* orthorhombic SrWON2 (Pca2_1): DFT-r2SCAN mean Bader basin volume (Sr) 15.7 Å³, mean Bader basin volume (W) 9.8 Å³, mean Bader basin volume (O) 12.4 Å³, mean Bader basin volume (N) 13.6 Å³
* trigonal NaPbBiBr6 (P-31c): r2SCAN+rVV10 mean Bader basin volume (Na) 10.0 Å³, mean Bader basin volume (Pb) 25.2 Å³, mean Bader basin volume (Bi) 21.9 Å³, mean Bader basin volume (Br) 40.6 Å³
* tetragonal Sr2Au4Sn3Bi (P-4m2): DFT-r2SCAN mean Bader basin volume (Sr) 20.8 Å³, mean Bader basin volume (Au) 28.7 Å³, mean Bader basin volume (Sn) 24.8 Å³, mean Bader basin volume (Bi) 29.0 Å³
* tetragonal LiPbSb (P4/nmm): r2SCAN+rVV10 mean Bader basin volume (Li) 3.9 Å³, mean Bader basin volume (Pb) 30.8 Å³, mean Bader basin volume (Sb) 41.8 Å³
* monoclinic SrNiUS4 (P2_1/m): DFT-r2SCAN mean Bader basin volume (Sr) 18.4 Å³, mean Bader basin volume (Ni) 11.5 Å³, mean Bader basin volume (U) 18.9 Å³, mean Bader basin volume (S) 24.8 Å³
* rhombohedral Ti7V6 (R-3m): DFT-r2SCAN mean Bader basin volume (Ti) 13.9 Å³, mean Bader basin volume (V) 17.4 Å³
* tetragonal Y2Cu3Zn4Al (P-4m2): DFT-r2SCAN mean Bader basin volume (Y) 16.0 Å³, mean Bader basin volume (Cu) 17.6 Å³, mean Bader basin volume (Zn) 18.2 Å³, mean Bader basin volume (Al) 12.1 Å³
* hexagonal Zr6MnS2 (P-62m): DFT-r2SCAN mean Bader basin volume (Zr) 17.4 Å³, mean Bader basin volume (Mn) 20.1 Å³, mean Bader basin volume (S) 21.7 Å³